gallium nitride GaN, defect pair of Mn substituting for Ga and the Ga vacancy (MnGa–VGa), spin-polarized, total moment 5 μB at charge state 0 and 4 μB at charge state -1; DFT-r2SCAN (remark: the spin is unsure); mass-weighted displacement ΔQ between the charge states (0/-1) 1.38 amu^½ Å; largest displacement of an atom between the charge states (0/-1) 0.07 Å
non-crystalline In–Ga–Zn oxide with [In]:[Ga]:[Zn] = 2:1:1, In atom (bonded to 6 O; 3.81 Å from the defect) at an O vacancy holding one H (charge -1; as H on metal; the missing O was bonded to 2 In and 2 Zn; nearest metals Zn at 1.5 Å, In at 2.1 Å, In at 2.2 Å, Zn at 2.4 Å and In at 3.4 Å); DFT-r2SCAN (remark: such values missed their lab check, which had only other elements; a learned potential made the glass; it may ionize in a larger cell; metals trap two of the electrons, and in HSE06 such forms are almost never as stable as charge +1); quadrupole coupling C_Q of ¹¹⁵In -94 MHz; field-gradient asymmetry η 0.33